## In<sub>4</sub>Se<sub>3</sub>S (Pm, #6), nanosheet, 1 layer
rVV10 results
remark: doubtful
ionisation energy: 6.22 eV

## As<sub>2</sub>Te<sub>3</sub>, nanosheet
GGA-PBEsol results
ionisation energy: 4.88 eV

## Pb5STe4 (C2/m), (010) surface, 4.5 Å film
HSEsol+SOC results
ionisation energy: 4.89 eV

## NaYTl<sub>2</sub>Cl<sub>6</sub> (R-3, #148), (10-10) slab, 8.7 Å film
TM results
ionisation energy: 6.45 eV

## Hg<sub>4</sub>ZnS<sub>5</sub> (I-4m2, #119), (100) slab, 8.1 Å film
r²SCAN results
ionisation energy: 5.73 eV

## RbInP (C2/m, #12), (010) slab, 8.3 Å film
r²SCAN+rVV10+SOC results
ionisation energy: 2.79 eV

## Sr3GeO (Pnma), (100) surface, 14.2 Å film
GGA-PBEsol results
ionisation energy: 1.89 eV

## Sn5S6 (C2/m), (010) surface, 11.2 Å film
HSE results
ionisation energy: 5.24 eV

## YAgSe<sub>2</sub> (P2<sub>1</sub>2<sub>1</sub>2<sub>1</sub>, #19), (001) slab, 13.6 Å film
EV93 results
ionisation energy: 5.53 eV

## CdZn<sub>4</sub>Te<sub>5</sub> (I-4, #82), (100) slab, 4.9 Å film
HSE results
ionisation energy: 5.85 eV

## K<sub>2</sub>MgH<sub>3</sub>F (Immm, #71), (010) slab, 10.1 Å film
r²SCAN+D4 results
ionisation energy: 3.73 eV

## Rb4HfTe4 (I-42m), (110) surface, 10.5 Å film
r²SCAN results
ionisation energy: 4.33 eV